First-principles data

ωB97M-V//ωB97X-D3(BJ) (ωB97X-V for some structures) run on homogeneous gas reaction MoOF4 + NH3 → Mo(NH2)(OH)F4 (addition route) (remark: not checked against measurements) finished: enthalpy barrier at 298 K with respect to the free reactants on the singlet potential energy surface = 147.8 kJ mol⁻¹
r2SCAN ΔSCF on r2SCAN+rVV10 geometries run on clean Co(0001), Si atom (in C3H7ClSi; bonded to C and Cl, and to 2 Co of the surface) of reacted Si(nPr)Cl3 (split into C3H7ClSi (on Co) and 2 × Cl (on Co)), θ = 1.19 nm⁻² (remark: not checked against measurements; other products may be lower) finished: core-level Si 2p3/2 binding-energy shift (relative to Si bonded to C and 3 Cl in gaseous Si(nPr)Cl3, after adding the adsorbate-free surface's work function) = -4.15 eV, initial-state part of the Si 2p3/2 shift (relative to Si bonded to C and 3 Cl in gaseous Si(nPr)Cl3, after adding the adsorbate-free surface's work function) = -0.87 eV, final-state (screening) part of the Si 2p3/2 shift (relative to Si bonded to C and 3 Cl in gaseous Si(nPr)Cl3, after adding the adsorbate-free surface's work function) = -3.28 eV
HSE06 band edges on the r2SCAN+rVV10 line-up run on a shorted capacitor of tetragonal (P42/nmc) ZrO2 (100) between Ti-ended TiN(111) electrodes, 8 cation planes thick, clamped to the polar phase's lattice, pseudocubic indices, fourfold axis in the plane along the polar phase's long axis, rock-salt TiN strained to fit the film, abrupt single-domain model (remark: this method missed its lab check; a band edge is near the Fermi level in r2SCAN+rVV10, so carriers may spill into the film) finished: mean electron SBH of the two contacts = 0.71 eV, ΦBp (mean of top and bottom interfaces) = 5.05 eV
HISS run on diamond cubic Si (Fd-3m), Au on Si's site next to interstitial H, net spin 1 μB at charge -1 and 0 μB at charge -2 (remark: such values missed their lab check) finished: full width at half maximum of the emission band at 0 K for hole capture at charge -2 = 0.11 eV